Computed values

Within HSE06, MoNZr in Pmn2$_1$ is found to have a calculated bandgap energy of 0.00 eV.

SiZn$_3$ in Pmm2 (fixed Cu$_3$Si cell) was studied in HSE06, where its calculated bandgap energy equals 0.00 eV.

Within r²SCAN+rVV10, Ni2AgAl3 in P4/mmm is found to have a calculated bandgap energy of 0.00 eV.

Within r²SCAN+SOC, As$_2$CaMn$_2$ in P$\bar{3}$m1 (+2% (0001) biaxial strain) (remark: not the ground state) is found to have a calculated bandgap energy of 0.00 eV.

Within LDA, double perovskite strontium aluminum tantalate in Fm$\bar{3}$m (uniaxial [001] strain of +2.4%) is found to have a calculated bandgap energy of 3.53 eV.

Within HSEsol, Fe$_3$GaN in Pm$\bar{3}$m (remark: doubtful) is found to have a calculated bandgap energy of 0.24 eV.

Within BLYP, Mo$_3$Nb$_2$ in C2/m is found to have a calculated bandgap energy of 0.00 eV.

SrPb5Te6 in C2/m (+3% biaxial strain in the (010) plane) was studied in PBEsol, where its calculated bandgap energy equals 0.98 eV.

Within HSE12s, Al$_3$CuNiRu in P3m1 is found to have a calculated bandgap energy of 0.00 eV.

Al$_2$Cu$_2$S$_2$SeTe in P1 was studied in B3PW91, where its calculated bandgap energy equals 2.65 eV.

Within vdW-DF-cx, AuS$_3$SrY in Cmcm is found to have a calculated bandgap energy of 1.65 eV.

Measurements on unstrained BP (F-43m) find a band gap of 2.1 eV. Within WC, zinc-blende BP in F-43m (+2% uniaxial strain along [110], other dimensions held) is found to have a calculated bandgap energy of 0.99 eV.